## hexagonal ZrTa2NbN4 (P-6m2), neutral Nb vacancy, 32-atom cell, chemical potentials of the pure elements
MS-B86bl results
remark: doubtful: it includes the strain energy of another functional's geometry
E_f: 2.1 eV

## stannite-type Cu2HgSnTe4, Cd-for-Cu substitution, 1 in every 8 substituted
r2SCAN+rVV10 results
calculated energy gap between occupied and unoccupied states: 0.000 eV

## orthorhombic Cu2In (Cmcm), neutral antisite Cu on the In sublattice, 36-atom simulation cell
HSE12 results
DOS near EF (about ±0.4 eV): 0.214 states/eV per atom

## orthorhombic HfTa3Si2 (Fmm2), (110) facet, 8.8 Å thick
HSE06 results
workfunction: 3.9 eV

## NaLiScSbS4 (P2/m)
GGA-PBEsol results
relative permittivity εr (electronic contribution, averaged over directions): 8.614
long-wavelength refractive index n∞ averaged over polarisation directions: 2.935

## rhombohedral SrZrPI (R3m), (11-20) facet, 8.1 Å thick
v2-sregTM results
CBM depth below vacuum: 2.3 eV

## monoclinic MoVSe4 (Pm), nanosheet, 1-layer
rev-vdW-DF2 results
workfunction: 5.6 eV

## orthorhombic KY2MnO5 (Immm)
r²SCAN results
E_f: -3.0 eV per atom

## NbCuSe2 (P63mc), neutral Nb vacancy, 32-atom cell, from the pure elements
r²SCAN results
E_f: 3.2 eV

## tetragonal Ni5AlSe2 (I4/mmm), nanosheet, 2 monolayers
r2SCAN+D3(BJ) results
DOS near EF (about ±0.2 eV): 0.448 states/eV per atom

## orthorhombic manganese tetraboride (MnB4) (Pnnm)
mBEEF results
DOS near EF (about ±0.2 eV): 0.103 states/eV per atom
spin polarisation near the Fermi level: -19.15 %
maximum spin magnetic moment on a single atom: 0.703 Bohr magnetons

## monoclinic La4InGe (P21/m), neutral La vacancy (next to 2 Ge and 1 In), 24-atom cell, chemical potentials of the pure elements
r²SCAN results
E_f: 0.7 eV